First-principles data

compound & functional & remark & result \\
\hline
Zn$_{0.5}$Mg$_{0.5}$S$_{0.4375}$Se$_{0.5625}$/ZnSe interface, pseudomorphic on ZnSe(001) & HSE06 + spin-orbit coupling & - & barrier height for electrons going from Zn$_{0.5}$Mg$_{0.5}$S$_{0.4375}$Se$_{0.5625}$ to ZnSe -0.217 eV; barrier height for holes going from Zn$_{0.5}$Mg$_{0.5}$S$_{0.4375}$Se$_{0.5625}$ to ZnSe -0.642 eV; computed energy gap of Zn$_{0.5}$Mg$_{0.5}$S$_{0.4375}$Se$_{0.5625}$ 3.18 eV; computed energy gap of ZnSe 2.32 eV \\
Fm-3m YH2(111) on P-6m2 WC(10-11), fit 3 & r²SCAN+rVV10 & - & work of separation W$_{sep}$ 2.49 J m-2; shortest distance across the interface 1.86 Å; work function difference (YH$_2$ minus WC) -1.38 eV \\
Ni$_3$Pt on top of amorphous ZrO$_2$ & DFT-r2SCAN & a learned potential made the glass; this method failed a lab check: effective work function on HfO₂ & EWF 4.56 eV \\
Cmcm ScSi(010) on I-42d ZnGeAs2(110) & r²SCAN+rVV10 with HSE06 band edges & this method failed a lab check: a barrier's change between two metals on one substrate & n-type Schottky barrier height 0.726 eV; p-type Schottky barrier height 0.295 eV \\